CrBa2F6 (No. 14) by r2SCAN+U shifted to the HSE06 gap → long-wavelength limit of the optical refractive index n_∞ 1.51, electronic dielectric constant 2.29, refractive index n (λ = 589 nm) 1.52, zero-frequency electronic birefringence Δn(0) 0.028, double refraction for 589 nm light 0.030, Abbe number (ν_d) 79
CoNiTlCl6 (No. 149) by r2SCAN+U+rVV10 shifted to the HSE06 gap → long-wavelength limit of the optical refractive index n_∞ 2.04, electronic dielectric constant 4.17, refractive index n (λ = 589 nm) 2.18, zero-frequency electronic birefringence Δn(0) 0.025, double refraction for 589 nm light 0.046, lowest photon energy with direct absorption coefficient α_dir ≥ 1 μm⁻¹ 2.74 eV
C4H10BN3 (P21/c) by r2SCAN+rVV10 shifted to the HSE06 gap → long-wavelength limit of the optical refractive index n_∞ 1.65, electronic dielectric constant 2.72, refractive index n (λ = 589 nm) 1.67, zero-frequency electronic birefringence Δn(0) 0.094, double refraction for 589 nm light 0.098, Abbe number (ν_d) 42
BiTlNa2Se4 (No. 10) by r2SCAN shifted to the HSE06 gap+SOC → long-wavelength limit of the optical refractive index n_∞ 3.28, electronic dielectric constant 10.7, refractive index n (λ = 589 nm) 3.61, zero-frequency electronic birefringence Δn(0) 0.306, double refraction for 589 nm light 0.433, lowest photon energy with direct absorption coefficient α_dir ≥ 1 μm⁻¹ 1.13 eV
BiPb2CsBr8 (No. 10) by r2SCAN+rVV10 shifted to the HSE06 gap → long-wavelength limit of the optical refractive index n_∞ 2.13, electronic dielectric constant 4.52, refractive index n (λ = 589 nm) 2.26, zero-frequency electronic birefringence Δn(0) 0.119, double refraction for 589 nm light 0.154, Abbe number (ν_d) 10
Zr6FeLaCsCl18 (No. 163) by r2SCAN+rVV10 shifted to the HSE06 gap → long-wavelength limit of the optical refractive index n_∞ 2.13, electronic dielectric constant 4.55, refractive index n (λ = 589 nm) 2.32, zero-frequency electronic birefringence Δn(0) 0.001, double refraction for 589 nm light 0.005, lowest photon energy with direct absorption coefficient α_dir ≥ 1 μm⁻¹ 2.53 eV
VMg4N4 (No. 2) by r2SCAN shifted to the HSE06 gap → long-wavelength limit of the optical refractive index n_∞ 4.36, electronic dielectric constant 19.0, refractive index n (λ = 589 nm) 1.96, zero-frequency electronic birefringence Δn(0) 1.952, double refraction for 589 nm light 0.492, lowest photon energy with direct absorption coefficient α_dir ≥ 1 μm⁻¹ 0.47 eV
Np2UNa2S6 (No. 12) by r2SCAN+rVV10 shifted to the HSE06 gap → long-wavelength limit of the optical refractive index n_∞ 2.62, electronic dielectric constant 6.84, refractive index n (λ = 589 nm) 2.48, zero-frequency electronic birefringence Δn(0) 0.753, double refraction for 589 nm light 1.147, lowest photon energy with direct absorption coefficient α_dir ≥ 1 μm⁻¹ 1.69 eV